According to DD-r2SCAN + one-dimensional multiphonon theory with HSE06 coupling, the complex formed by carbon replacing oxygen and a hydrogen interstitial in beta-Ga2O3 (No. 12) (on the O site with 3 Ga neighbours at a mean 1.91 Å, net spin 0 μB at charge +3 and 1 μB at charge +2, in a metastable form at charge +3) (remark: it has rearranged away from the named sites; one charge is never the lowest (negative U); from an extrapolated curve; other routes probably dominate; such values missed their lab check badly, and real capture can be far faster) has an electron capture cross section by direct multiphonon emission at 300 K for the defect in charge state +3 of 5.7e-19 cm².